Calculated properties

1. CrF4 (space group R-3): r2SCAN largest atomic magnetic moment 1.57 μ_B
2. potassium manganese chloride (space group P6_3/mmc): r2SCAN+U+rVV10 largest atomic magnetic moment 4.45 μ_B, saturation magnetisation μ_0M_s 0.00 T, energetic preference for ferromagnetism over the lowest-lying alternative ordering -35 meV per magnetic atom; vs experiment: KMnCl3 (orthorhombic, Pnma): ordered moment = 3.78 μB (for Mn, 1.4 K)
3. BaCo4SnO7 (space group F-43m): r2SCAN+U largest atomic magnetic moment 2.39 μ_B, saturation magnetisation μ_0M_s 0.00 T, energetic preference for ferromagnetism over the lowest-lying alternative ordering -79 meV per magnetic atom
4. CoGeO4 (space group Cmmm): r2SCAN largest atomic magnetic moment 0.55 μ_B, saturation magnetisation μ_0M_s 0.22 T, unsigned degree of spin polarisation at E_F 100 %, energetic preference for ferromagnetism over the lowest-lying alternative ordering 7 meV per magnetic atom